Simulation summary

With r²SCAN+rVV10, we obtain for K3Na3SrI8 (R-3m) a quadrupole coupling size (Na) of 0.120 MHz, a highest NQR line (Na) of 0.063 MHz, a field gradient Vzz (Sr) of 0.80 ×10²¹ V/m², a field gradient's asymmetry (Sr) of 0.00, a quadrupole coupling size (Sr) of 5.92 MHz and a highest NQR line (Sr) of 0.987 MHz. With r2SCAN, we obtain for ScCuSi (P-62m) a quadrupole coupling size (Cu) of 2.28 MHz and a highest NQR line (Cu) of 1.14 MHz. With r2SCAN, we obtain for Pd4CuAl (C2/m) a quadrupole coupling size (Al) of 1.50 MHz and a highest NQR line (Al) of 0.449 MHz. With r2SCAN, we obtain for Li2GeF6 (P4_2/mnm) a quadrupole coupling size (Ge) of 6.77 MHz and a highest NQR line (Ge) of 1.13 MHz. Calculations on TaI2Cl2 (Immm) with r²SCAN+rVV10 yield a quadrupole coupling size (Cl) of 10.4 MHz and a highest NQR line (Cl) of 5.21 MHz. Calculations on Cs2KCdF5 (Immm) with r2SCAN yield a quadrupole coupling size (K) of 2.31 MHz, a highest NQR line (K) of 1.26 MHz, a field gradient Vzz (Cd) of 0.43 ×10²¹ V/m² and a field gradient's asymmetry (Cd) of 0.17. With r2SCAN, we obtain for LaAcNi2Sb2 (P-3m1) a quadrupole coupling size (Sb) of 61.0 MHz and a highest NQR line (Sb) of 18.3 MHz. With r²SCAN+U, we obtain for CoGa2TeO8 (Cmmm) a quadrupole coupling size (Ga) of 26.6 MHz, a highest NQR line (Ga) of 13.5 MHz, a field gradient Vzz (Te) of 5.84 ×10²¹ V/m² and a field gradient's asymmetry (Te) of 0.50. With r²SCAN+rVV10, we obtain for Cs2KMg2I7 (I4/mmm) a quadrupole coupling size (K) of 0.159 MHz, a highest NQR line (K) of 0.079 MHz, a field gradient Vzz (Mg) of -0.32 ×10²¹ V/m², a field gradient's asymmetry (Mg) of 0.00, a quadrupole coupling size (Mg) of 1.56 MHz and a highest NQR line (Mg) of 0.467 MHz. Calculations on Mn2CrAl (P4/mmm) with r2SCAN yield a quadrupole coupling size (Cr) of 3.17 MHz, a highest NQR line (Cr) of 1.59 MHz, a field gradient Vzz (Al) of -0.94 ×10²¹ V/m², a field gradient's asymmetry (Al) of 0.00, a quadrupole coupling size (Al) of 3.32 MHz and a highest NQR line (Al) of 0.997 MHz. With r²SCAN+rVV10, we obtain for La5Ga2Bi2 (Cmce) a quadrupole coupling size (Bi) of 110 MHz and a highest NQR line (Bi) of 17.9 MHz. Calculations on MgIn2Se2S2 (R-3m) with r²SCAN+rVV10 yield a quadrupole coupling size (In) of 229 MHz, a highest NQR line (In) of 38.2 MHz, a field gradient Vzz (Se) of -7.17 ×10²¹ V/m², a field gradient's asymmetry (Se) of 0.00, a field gradient Vzz (S) of 11.9 ×10²¹ V/m² and a field gradient's asymmetry (S) of 0.00. Calculations on SnBiAsS (Pmm2) with r²SCAN+rVV10 yield a quadrupole coupling size (S) of 2.56 MHz and a highest NQR line (S) of 1.41 MHz. Calculations on RbNbOBr4 (C2) with r²SCAN+rVV10 yield a quadrupole coupling size (Nb) of 99.9 MHz, a highest NQR line (Nb) of 16.6 MHz, a field gradient Vzz (O) of -1.84 ×10²¹ V/m², a field gradient's asymmetry (O) of 0.32, a quadrupole coupling size (O) of 1.14 MHz and a highest NQR line (O) of 0.335 MHz. Calculations on GaCr2O6 (P4_2/mnm) with r²SCAN+U yield a quadrupole coupling size (Cr) of 19.5 MHz and a highest NQR line (Cr) of 10.4 MHz. With r²SCAN+rVV10, we obtain for CsZnGaBr4 (P21/m) a quadrupole coupling size (Zn) of 4.73 MHz, a highest NQR line (Zn) of 1.33 MHz, a field gradient Vzz (Ga) of -1.92 ×10²¹ V/m², a field gradient's asymmetry (Ga) of 0.96, a quadrupole coupling size (Ga) of 7.95 MHz and a highest NQR line (Ga) of 4.54 MHz.